Calculated properties

Crystal  Space group  System  Functional  Remark  Result
H-saturated Ge(111) (one H bonded to each top Ge atom) after 3.2 HCl per nm² have been adsorbed  -  1.25 nm² cell  r2SCAN+rVV10  a rebuilt layer, which a real surface needn't reach  mean net atomic charge (Bader) of added Cl with 1 Ge neighbors -0.57 e; average Cl-Ge distance for added Cl with 1 bonded Ge neighbors 2.197 angstrom
N6Ta5  P6_3/mcm  point defect Os(N)  RPBE on r2SCAN geometries  not checked against measurements  heat of solution of osmium (references: bulk Os, N2) 4.90 eV
gaseous GaBr3(NHMe2)  -  name: tribromo(dimethylamine)gallium  CCSD(T)//ωB97X-D3(BJ)  not checked against measurements  vertical ionization energy 10.04 eV; adiabatic ionization energy 9.39 eV; AEA 0.78 eV; negative-ion vertical detachment energy 2.37 eV
bare Si(111), with adatoms and rest atoms (2×2)  -  Hf atom (bonded to 4 Cl, and to Si of the surface) of intact adsorbed HfCl4, coverage 0.65 per nm²  HSE06 ΔSCF on r2SCAN+rVV10 geometries  not checked against measurements; the real surface's full reconstruction is left out; partly dissociated, with a bond stretched by over 18%; at best metastable, as a reacted form is lower; less sure, as electrons probably drifted into a level that the hole pulls down; less sure for a transition metal in a compound  Hf 4f7/2 core-level shift with respect to Hf bound to 4 Cl atoms in gaseous HfCl4 -2.55 eV
α-cristobalite SiO2(101) surface with 4.9 single silanol groups/nm²  -  reaction O-GaEt2* + N2O → O-GaEt(OEt)* + N2 (oxidant's insertion; following O-H* + GaEt3 → O-GaEt2* + C2H6; the grafted Ga is bonded to one O and one OH of the surface), 1.63 nm² cell  HSE06-D3(BJ)//r2SCAN+rVV10  not checked against measurements  intrinsic activation energy (adsorbed state to transition state) 2.16 eV; TS energy relative to isolated reactants 1.92 eV; reverse activation barrier E_a,r with respect to the adsorbed products 5.30 eV; overall barrier height including desorption, max(E_j − E_i) over all states i and later states j 2.16 eV
aqueous oxidation of the Si-Si bond of SiF3-SiF3 (a cluster model of silicon) by peracetic acid  -  3 further explicit waters, etchant at 1 mol/L, multistep oxidation  ωB97M-V/SMD//B3LYP-D4  this method missed its lab check  activation free energy at 25 °C (largest rise from the reactants or any earlier minimum, on or off the pathway) 17.7 kJ/mol; log10 of the Eyring rate constant per bond (s⁻¹) at 25 °C and 1 M etchant 9.7
one Co atom coadsorbed with 0.25 monolayer of Cl on Cu(111)  -  -  r2SCAN+rVV10  not checked against measurements; the search for paths was incomplete; the added element's arrangement is assumed  hopping diffusion barrier E_hop along the lowest-barrier direction 0.179 eV
CH3CH2OH* dissociation to CH3CH2O* and H* on the Ir(111) surface at a Cp precoverage of 1.9 nm⁻²  -  1.61 nm² cell  harmonic transition-state theory on rev-vdW-DF2  this method missed its lab check on clean surfaces' barriers; the layer has a lower arrangement that the search missed  log10 k_f(200 °C) in s⁻¹ 7.1; log10 k_f(300 °C) in s⁻¹ 8.0; log10 k_f(400 °C) in s⁻¹ 8.6; 300 °C reverse rate constant per site at unit coverages, log10(k/s⁻¹) 7.7
a-In–Ga–Zn–O with cation ratio In:Ga:Zn = 4:2:3  -  O atom (bonded to 1 In and 3 Zn; 3.33 Å from the defect) at an O vacancy holding one H (charge -1; as H on metal; the missing O was bonded to 1 In, 1 Ga and 1 Zn; nearest metals Ga at 1.8 Å, Zn at 2.5 Å, In at 2.6 Å, Zn at 3.0 Å and In at 3.5 Å)  LAK on r2SCAN geometries  such values missed their lab check; a learned potential made the glass; it may ionize in a larger cell; metals trap two of the electrons, and in HSE06 such forms are almost never as stable as charge +1  oxygen-17 quadrupolar coupling C_Q 1.03 MHz
clean rutile TiO2(110)  -  Cl atom (bonded to Ti of the surface) of reacted MoO2Cl2 (split into ClMoO2 (on O and Ti) and Cl (on Ti)), coverage 0.87 per nm²  HSE06 ΔSCF on r2SCAN+rVV10 geometries  its lab check passed, but had no case like this; other products may be lower  Cl 2p3/2 binding energy (referenced to the vacuum level of the adsorbate-free surface, calibrated to one measured line) 204.02 eV
the aqueous cleavage of the Ta-O bond of TaO(OH)2-OTaO(OH)2 (a cluster model of Ta2O5) by acid hydrolysis with H3O⁺  -  4 further explicit waters, etchant at 1 mol/L, hydrolysis  ωB97M-V/C-PCM//B3LYP-D4  this method missed its lab check; the change with temperature is unreliable; the metal has fewer neighbors than in many solids, so may react far more easily than its film; the metal may hold too few waters; ωB97M-V's barriers on metals are below measured ones; forms with a further bridge, which can be much lower, were left out  log10 of the Eyring rate constant per bond (s⁻¹) at 80 °C and 1 M etchant 0.0; log10 of the Eyring rate constant per bond (s⁻¹) at 160 °C and 1 M etchant 2.3
sapphire (Al2O3)  -  Ga(Al)-V(Al) associate, charge -2, spin 1/2, about C1 symmetry, nucleus: Al with 6 O at 1.83 to 1.96 Å, 1.86 Å from the atom with the most spin  DD-PBE0 on HSE06 geometries  the isotropic part lacks core polarization  isotropic component of the aluminum-27 hyperfine interaction -25.6 MHz; b(²⁷Al) = (A_∥ − A_iso)/2 1.35 MHz